{"formula": "Ca5In", "sg": "#123", "case": "neutral Ca vacancy (V_Ca) (site 3 of 3), 24 atoms/cell", "xc": "HISS", "density of states within about 0.4 eV of the Fermi level [states/eV per atom]": 0.711}
{"formula": "rock-salt NbC", "sg": "Fm-3m", "case": "Mg substituting for Nb, 1 in 16", "xc": "DFT-LDA", "density of states within about 0.4 eV of the Fermi level [states/eV per atom]": 0.361}
{"formula": "TlMnSbI6(11-20) slab", "sg": "#149", "case": "7.5 Å thin film", "xc": "HISS", "theoretical band gap [eV]": 3.43}
{"formula": "Zr2Ti3Ni2", "sg": "#12", "xc": "HSE", "density of states within about 0.4 eV of the Fermi level [states/eV per atom]": 0.674}
{"formula": "trimanganese silicide", "sg": "#166", "xc": "r²SCAN", "net moment [μB/atom]": 1.82}
{"formula": "MoCr4(110) slab", "sg": "#87", "case": "9.1 Å thin film", "xc": "BEEF-vdW", "density of states within about 0.2 eV of the Fermi level [states/eV per atom]": 0.899}
{"formula": "Mg4NbPd5", "sg": "#123", "xc": "rMS-RPBEl", "density of states within about 0.4 eV of the Fermi level [states/eV per atom]": 0.396}
{"formula": "Be2SnPbSb4", "sg": "#82", "xc": "DFT-LDA", "remark": "doubtful: it includes the strain energy of another functional's geometry", "energy of mixing from BeSnSb2 and BePbSb2 in the I-42d structure [meV/atom]": 0.733}
{"formula": "AsOF", "sg": "#33", "xc": "DD-r2SCANH", "theoretical widest gap near the Fermi level [eV]": 7.514, "theoretical gap between filled and empty levels [eV]": 7.514}
{"formula": "cobalt aluminide(001) slab", "sg": "#198", "case": "4.5 Å thin film", "xc": "GGA-PBEsol", "work function [eV]": 4.16}
{"formula": "Zn7Se5Te2", "sg": "#160", "case": "neutral Zn vacancy (V_Zn) (site 7 of 7), vs. pure elements, 42 atoms/cell", "xc": "r²SCAN", "defect formation energy [eV]": 3.45}
{"formula": "Sc5SbSe5", "sg": "C2/m", "case": "(100) surface, 5.8 Å film", "xc": "DFT-LDA", "density of states within about 0.2 eV of the Fermi level [states/eV per atom]": 0.434}